DFT results

Task: estimate the M06-HF result for a neutral Te vacancy (V_Te) (site 2 of 3) in Cd2HgTe3 [#115] (periodic cell with 24 atoms).
Answer: calculated widest gap near the Fermi level 6.094 eV and calculated gap between filled and empty levels 6.094 eV

Task: estimate the HSE06 result for Li5ZnCu [#5].
Answer: calculated band gap 0.0 eV

Q: What does PBEsol give for a Fe atom occupying a Rh lattice site (Fe_Rh) (site 1 of 2) in MoRh2 [#62] (1/16 substitution)?
A: The substitution energy is 0.6 eV.

Q: What does r2SCAN give for the (100) AlTiTaO6 surface [#102] (4.6 Å thick layer)?
A: The surface energy is 1.2 J/m2.

Task: estimate the rev-vdW-DF2 result for ordered InTe0.25Se0.5S0.25 [#10].
Answer: energy of formation -0.4 eV/atom

Task: estimate the HSE06@PBE result for ordered MoSSe0.5Te0.5 [#156].
Answer: calculated widest gap near the Fermi level 1.009 eV and calculated gap between filled and empty levels 1.009 eV

Task: estimate the PBEsol result for the (010) surface of CaMgNi2In4 [Amm2] (10.5 Å film).
Answer: work function 4.0 eV

Task: estimate the DD-r2SCANH result for a Pb atom occupying an Al lattice site (Pb_Al) (next to 1 In and 3 Se) in ordered In0.25Ga0.5Al0.25Se [#156] (1/6 substitution) (remark: doubtful).
Answer: calculated widest gap near the Fermi level 0.628 eV

Q: What does PBEsol give for the (11-20) surface of Ga4AlAs3Sb2 [R3m] (6.2 Å film) (remark: doubtful: the gap is so narrow that the bands may be crossed or inverted)?
A: The calculated band gap is 0.1 eV.

Q: What does r2SCAN give for a neutral Ir vacancy (site 2 of 3) in La2Ir4CoAs3 [P-4m2] (30-atom cell, from the pure elements)?
A: The defect formation energy is 0.5 eV.

Q: What does r2SCAN+rVV10 give for Zr3Fe2Cu [#123]?
A: The energy of formation is 0.0 eV/atom.

Task: estimate the PBEsol+D3 result for As substituting for Se (3-fold site) in Sr2GeSe4 [Ama2] (1 in 16).
Answer: calculated gap between filled and empty levels 0.202 eV

Task: estimate the HSE06 result for Zr2Ti3Ir [#166].
Answer: density of states within about 0.4 eV of the Fermi level 0.908 states/eV per atom

Task: estimate the r2SCAN+D3(BJ) result for La4Ga2Al [#166].
Answer: volume 29 Å³/atom

Task: estimate the LDA result for the (110) Ti3Cu surface [#123] (4.0 Å thick layer).
Answer: work function 4.0 eV

Task: estimate the HISS+SOC result for the (100) surface of In2GaAsSb2 [I-4m2] (11.0 Å film).
Answer: electron affinity 3.8 eV